First-principles data

1. gaseous Nb(NMe2)5⁺, doublet, cation of: pentakis(dimethylamido)niobium: ωB97X-D3(BJ) zero-point energy 11.217 eV
2. (Ca, Ti)-codoped w-AlN with Ca on 4.17% and Ti on 4.17% of cation sites, single-domain, fully relaxed Al44Ca2Ti2N48 supercell, one special quasi-random structure: r2SCAN meta-GGA (remark: not checked against measurements) elastic constant C11 371 GPa, elastic constant C12 138 GPa, elastic constant C13 112 GPa, elastic constant C33 335 GPa, elastic constant C44 113 GPa
3. the reaction CHCHC(CCH)CHC* → CHCC(CH)CHC* + CH* on Ru(10-15): rev-vdW-DF2 (remark: this method missed its lab check) activation barrier from the adsorbed reactant 1.15 eV
4. gaseous TeH(SiH3)⁻, doublet, anion of: hydrido(silyl)tellurium: ωB97X-D3(BJ) Te-H distance (center to ligand) 1.653 Å, Te-Si distance 2.934 Å, H-Te-Si angle 90 degrees
5. hydrogen-terminated 4H-SiC(0001) with one Si-H bond per top-layer Si atom, etch step (*C)2SiH2 + H(g) → (*C)SiH3 + *C• (H• breaking the Si-C back bond, from the Si side; once the site has reacted with 1 H2), simulation cell of 0.98 nm²: transition-state theory on HSE06-D3(BJ)//r2SCAN+rVV10 (remark: this method missed its lab check on barriers; a lower path may exist; on the hexagonally stacked one of this polytype's two terraces; semilocal DFT tends to lower or remove radicals' barriers) log10 of the rate of crossing the barrier in s⁻¹ (from the gas at 1 Torr, per free site, 25 °C) 2.9, log10 of the rate of crossing the barrier in s⁻¹ (from the gas at 1 Torr, per free site, 250 °C) 3.9, log10 of the rate of crossing the barrier in s⁻¹ (from the gas at 1 Torr, per free site, 600 °C) 4.5
6. Cl on O's site in amorphous In-Ga-Zn oxide (In:Ga:Zn = 5:1:6), mean over sites, Fermi level at the conduction band minimum, against ½Cl2 and ½O2: HISS (remark: a learned potential made the glass; not checked against measurements; the sites that gave a value needn't be typical; some sites trap no further electrons; some of its traps are shallow in r2SCAN, and may ionise in a larger cell) formation energy (charge -1) 3.20 eV
7. gaseous Mg(thd), name: (2,2,6,6-tetramethyl-3,5-heptanedionato)magnesium: ωB97X-D3(BJ) Mg-O distance (center to ligand) 1.955 Å, O-Mg-O angle 90 degrees
8. monoclinic hafnium dioxide, titanium–nitrogen complex (Ti_{Hf}–N_{O}), energetically preferred configuration in each charge state: r2SCAN meta-GGA (remark: its two charges lie on unlike sites or axes; not checked against measurements) transition level above valence band (+2/-1) 1.11 eV, pressure coefficient of the transition level's height above the valence band (+2/-1) 1 meV/GPa, pressure coefficient of the transition level's depth below the conduction band (+2/-1) 4 meV/GPa
9. elementary step CHCHCHCHCC* + * → CHCCHCHCC* + H* on Mo(110): rev-vdW-DF2 (remark: not checked against measurements) reaction energy (each species adsorbed separately) -0.89 eV
10. pristine Pt(111), reaction Hf(NMe2)4 → C8H23HfN4* + H* (by C-H scission; Hf(NMe2)4 = tetrakis(dimethylamido)hafnium) at a full inhibitor layer of bis(dimethylamino)dimethylsilane (bound by SiMe2(NMe2)2 → SiC6H17N2* + ½ H2; 1.2 per nm²), less one molecule per cell,, A = 1.67 nm² per cell: r2SCAN+rVV10 reacting C-H distance at the transition state 1.42 Å, reacting H-Pt distance at the transition state 1.72 Å, reacting C-Pt distance at the transition state 2.89 Å
11. Y-doped wurtzite AlN with Y on 16.7% of cation sites, fully relaxed, single Al40Y8N48 SQS: HSE06 hybrid DFT static permittivity perpendicular to c (at fixed strain) 9.01, static permittivity along c (at fixed strain) 11.34
12. gaseous Ta(NtBu)(OH)2⁺, singlet, cation of: (tert-butylimido)dihydroxotantalum: ωB97X-D3(BJ) Ta-N distance 1.729 Å, Ta-O distance (center to ligand) 1.861 Å, N-Ta-O angle 108 degrees, O-Ta-O angle 109 degrees
13. hafnium zirconate [Pc], vacancy–silicon complex (v_{Zr}–Si_{Hf}), polar orthorhombic phase, Hf and Zr in alternate (001) planes, charge -4, C1 symmetry, local vibrational mode: the highest of 4, mainly a stretch of O-Si: r2SCAN meta-GGA (remark: its lab check passed, but had no case like this) harmonic wavenumber 1053 cm-1, harmonic wavenumber (³⁰Si in place of ²⁸Si at the defect's Si) 1041 cm-1, harmonic wavenumber (¹⁸O in place of ¹⁶O at an O 1.58 Å from the defect's Si) 1019 cm-1
14. CaF2(111) surface, reaction Ca* + F* + Al(CH3)3(g) → Ca(CH3)* + AlF(CH3)2(g) at a top Ca atom (originally bonded to 7 F), surface area of 1.52 nm² per cell: HSE06-D3(BJ)//r2SCAN+rVV10 (remark: not checked against measurements) reaction energy of the ligand's uptake 1.02 eV
15. H3PO4 attack on a Si(NH2)3-NHBH2 cluster representing SiBN with Si–N bond rupture in aqueous medium, with 3 extra explicit water molecules and 1 M etchant, via an associative route: LC-ωPBE-D3(BJ)/SMD//B3LYP-D4 (remark: this method missed its lab check; probably overstates the barrier, as another protonated group would leave first; ωB97M-V's Si-N barriers are far below those from measured etch rates) Gibbs energy barrier at 25 °C (largest rise from the reactants or any minimum reached first) 98.2 kJ/mol, log10 of the Eyring rate per bond in s⁻¹ (25 °C, 1 mol/L of etchant) -4.4
16. the reaction Ti(N(CH3)2)3(Cp)* → Ti(N(CH3)2)3* + (Cp)* on Si-terminated C54-TiSi2(111): RPBE//rev-vdW-DF2 (remark: a much lower path may exist; DFT didn't follow the whole path; the reactant is unbound in this method, so this means little) activation barrier from the adsorbed reactant 1.32 eV
17. gaseous RuOBr, name: bromooxoruthenium: ωB97X-D3(BJ) (remark: a ground state's spin is unsure) harmonic wavenumber (mode 1 of 3 in ascending order) 133 cm-1, harmonic wavenumber (mode 2 of 3 in ascending order) 296 cm-1, harmonic wavenumber (mode 3 of 3 in ascending order) 1022 cm-1
18. AlHCl adsorbate on Ni(111): rev-vdW-DF2 (remark: some starts fell apart, so it may be short-lived) net Bader charge on the adsorbate 0.62 e, work function change on adsorption (one adsorbate per 0.85 nm²) 0.08 eV, highest harmonic wavenumber of the adsorbate 1873 cm-1
19. BCl3 on freestanding 1L-WSe2, molecular adsorption, coverage 0.66 nm⁻²: rev-vdW-DF2//r2SCAN+rVV10 (remark: not checked against measurements) adsorption energy (negative if bound) -0.34 eV
20. acetylacetone (enol) adsorbed on bare W(110), coverage 0.88 per nm², intact: vdW-DF2 shortest bond from adsorbate O to surface W 2.08 Å
21. freestanding (111)-oriented ZrO2 thin film 5 cation layers thick, cut from the ferroelectric orthorhombic Pca2_1 phase, polar axis ∥ c, 1×2 cell (92 Å²), F⁻ added on the (+) face and O→F substitution on the (−) face, 1 each per cell: one-shot HSE06 on r2SCAN+rVV10 orbitals and geometries (remark: not checked against measurements; includes the effect of the field from its faces' net charge) excess energy per surface area (mean of both faces, relative to the crystal and free HF and H2O at 0 K) 0.943 J/m², energy relative to the bulk monoclinic (P21/c) phase and free HF and H2O at 0 K 331.7 meV per cation, energy change from the bare film (per pair of charges put on the faces, taking up HF and giving off H2O, negative if favorable) -3.455 eV
22. non-crystalline InGaZnO4 formed by cooling at 270 kelvin per picosecond, O atom (bonded to 2 Ga and 1 Zn; 3.80 Å from the defect) at interstitial H (charge -1; as a hydroxyl; nearest metals Zn at 2.5 Å, In at 2.5 Å, In at 2.7 Å, Zn at 2.7 Å and Zn at 2.8 Å): r2SCAN meta-GGA (remark: not checked against measurements; a learned potential made the glass; the structure isn't a minimum in HSE06; it may ionize in a larger cell; metals trap two of the electrons, and in HSE06 such forms are almost never as stable as charge +1; includes a lasting rearrangement of the glass; without the cell's charged background, about 0.2 eV higher per unit of positive charge; with the core hole its sign may differ) initial-state O 1s binding-energy shift (relative to its element's mean in the defect-free film) -0.59 eV, initial-state O 1s binding-energy shift (relative to the same atom without the defect) -0.01 eV
23. gas-phase dissociative electron attachment e⁻ + SiMe3(vinyl) → SiMe3 + C2H3⁻: ωB97M-V//ωB97X-D3(BJ) (remark: not checked against measurements) thermochemical threshold energy at 0 K 3.66 eV
24. InMe3 adsorbed on bare bixbyite Y2O3(111), coverage 0.52 per nm², intact: r2SCAN+rVV10 net Bader charge on the adsorbate -0.12 e, vacuum level shift on adsorption 0.07 eV